NbSi2 (P6222), randomly placed Nb atoms on Si sites, 12.2 per 100 lattice sites, or 18% of the Si sites by PBEsol -> RMS atomic displacement from lattice sites 0.20 angstrom, largest principal strain against the perfect crystal at equal volume (in any cell, uncertain by up to 2 points) 2.1 %
Mo<sub>2</sub>N (I4<sub>1</sub>/amd), randomly distributed Mo vacancies, 12.0 defects per 100 lattice sites, i.e. 18% of the Mo sublattice by PBEsol (remark: the perfect host distorts too; even the perfect host changes shape in PBEsol, so it may not keep this structure) -> RMS atomic displacement from lattice sites 0.14 angstrom, largest principal strain against the perfect crystal at equal volume (in any cell, uncertain by up to 2 points) 1.2 %
NiSi<sub>2</sub> (Fm-3m), anti-site disordering, long-range order parameter S = 0.50, with 1 fully ordered and 0 fully disordered by PBEsol (remark: a cell changed shape, which a film might not allow; not fully relaxed) -> RMS atomic displacement from lattice sites 0.39 angstrom, largest principal strain against the perfect crystal at equal volume (in any cell, uncertain by up to 2 points) 4.8 %
TiSi2 (Fddd), randomly placed interstitial C atoms, 2.9 per 100 lattice sites by PBEsol -> RMS atomic displacement from lattice sites 0.11 angstrom, largest principal strain against the perfect crystal at equal volume (in any cell, uncertain by up to 2 points) 1.3 %, mean number of silicon neighbours around an interstitial 4, mean number of titanium neighbours around an interstitial 0.1
Al<sub>3</sub>Hf (I4/mmm), hafnium atoms randomly occupying aluminum lattice sites, D0_22 phase, defects on 8% of Al sites, or 6.2 per 100 total sites by PBEsol -> RMS atomic displacement from lattice sites 0.07 angstrom, largest principal strain against the perfect crystal at equal volume (in any cell, uncertain by up to 2 points) 1.3 %
NiSi (Pnma), randomly distributed N interstitials, 12.0 for every 100 atomic sites of the perfect crystal by PBEsol (remark: a cell changed shape, which a film might not allow) -> RMS atomic displacement from lattice sites 0.22 angstrom, largest principal strain against the perfect crystal at equal volume (in any cell, uncertain by up to 2 points) 8.9 %, mean number of silicon neighbours around an interstitial 2, mean number of nickel neighbours around an interstitial 3
RuAl (Pm-3m), randomly placed interstitial C atoms, 6.1 per 100 lattice sites by PBEsol -> RMS atomic displacement from lattice sites 0.18 angstrom, largest principal strain against the perfect crystal at equal volume (in any cell, uncertain by up to 2 points) 1.1 %, mean number of aluminum neighbours around an interstitial 2, mean number of ruthenium neighbours around an interstitial 4
Ti<sub>5</sub>Si<sub>3</sub> (P6<sub>3</sub>/mcm), anti-site disordering, long-range order parameter S = 0.76, with 1 fully ordered and 0 fully disordered by PBEsol -> RMS atomic displacement from lattice sites 0.34 angstrom, largest principal strain against the perfect crystal at equal volume (in any cell, uncertain by up to 2 points) 1.7 %
Ta2N (P-3m1), randomly placed Mo atoms on Ta sites, 3.0 per 100 lattice sites, or 5% of the Ta sites by PBEsol -> RMS atomic displacement from lattice sites 0.03 angstrom, largest principal strain against the perfect crystal at equal volume (in any cell, uncertain by up to 2 points) 0.4 %
WC (P-6m2), hydrogen atoms randomly occupying carbon lattice sites, 5.9 defects per 100 lattice sites, i.e. 12% of the C sublattice by PBEsol -> RMS atomic displacement from lattice sites 0.11 angstrom, largest principal strain against the perfect crystal at equal volume (in any cell, uncertain by up to 2 points) 0.6 %
ZrN (Fm-3m), randomly distributed Zr vacancies, 5.8 defects per 100 lattice sites, i.e. 12% of the Zr sublattice by PBEsol -> RMS atomic displacement from lattice sites 0.13 angstrom, largest principal strain against the perfect crystal at equal volume (in any cell, uncertain by up to 2 points) 0.4 %
Al<sub>6</sub>Re (Cmcm), aluminum atoms randomly occupying rhenium lattice sites, 6.1 defects per 100 lattice sites, i.e. 43% of the Re sublattice by PBEsol (remark: the perfect host distorts too) -> RMS atomic displacement from lattice sites 0.25 angstrom, largest principal strain against the perfect crystal at equal volume (in any cell, uncertain by up to 2 points) 1.7 %
Al3Zr (Pm-3m), antisite disorder, long-range order parameter 0.74, where 1 is ordered and 0 random by PBEsol -> RMS atomic displacement from lattice sites 0.08 angstrom, largest principal strain against the perfect crystal at equal volume (in any cell, uncertain by up to 2 points) 0.3 %
FeSi<sub>2</sub> (P4/mmm), randomly distributed Fe vacancies, 6.2 defects per 100 lattice sites, i.e. 19% of the Fe sublattice by PBEsol -> RMS atomic displacement from lattice sites 0.07 angstrom, largest principal strain against the perfect crystal at equal volume (in any cell, uncertain by up to 2 points) 0.5 %
V<sub>3</sub>Si (Pm-3n), randomly distributed V vacancies, 6.2 defects per 100 lattice sites, i.e. 8% of the V sublattice by PBEsol -> RMS atomic displacement from lattice sites 0.10 angstrom, largest principal strain against the perfect crystal at equal volume (in any cell, uncertain by up to 2 points) 0.7 %
CoSi (P2<sub>1</sub>3), randomly distributed N interstitials, 12.0 for every 100 atomic sites of the perfect crystal by PBEsol (remark: not fully relaxed) -> RMS atomic displacement from lattice sites 0.27 angstrom, largest principal strain against the perfect crystal at equal volume (in any cell, uncertain by up to 2 points) 1.8 %, mean number of silicon neighbours around an interstitial 2.1, mean number of cobalt neighbours around an interstitial 2.4